First-principles data

NaMoRe2O6 (space group P-1) (no spin) was studied in r²SCAN, where its theoretical band gap equals 0.65 eV. Within HSE, AlGe3N5 (space group C2/m) is found to have a formation energy of -0.36 eV/atom. Within r²SCAN, orthorhombic In2SiO3 (space group No. 62) is found to have a volume of 19.9 Å³/atom. tetragonal Sm16AsS15 (space group No. 123) was studied in r²SCAN, where its volume equals 22.9 Å³/atom. Within r2SCAN+rVV10, the (100) orthorhombic La2SbTe2 surface (space group No. 72) is found to have a surface energy of 0.58 J/m2. Within r²SCAN, the (20-21) hexagonal ScMnSi surface (space group No. 189) is found to have a surface energy of 1.69 J/m2. Sc2HfSi3O11 (space group Pn-3) was studied in r²SCAN, where its magnetic moment equals 0.00 μB/atom. Within r2SCAN+U, monoclinic HfMoO4 (space group No. 12) is found to have a largest atomic moment of 1.15 μB, a magnetisation of 0.00 T and a lead of parallel spins over the best other order of -4 meV per magnetic atom.